Computed values

Cu on Hf's site in monoclinic HfO2 in P21/c (net spin 1 μB at charge 0 and 2 μB at charge -1, in a metastable form at charge -1) was studied in r²SCAN (remark: the same atoms are lower as another defect; a lower electronic state was found; one vibration describes it poorly; such values missed their lab check), where its effective phonon energy (charge 0, along the 0/-1 configuration coordinate) equals 26 meV, its Huang Rhys factor (charge -1, from the geometry of charge 0) equals 52, its effective phonon energy (charge -1, along the 0/-1 configuration coordinate) equals 28 meV and its emission width at 0 K (electron capture at charge 0) equals 0.40 eV.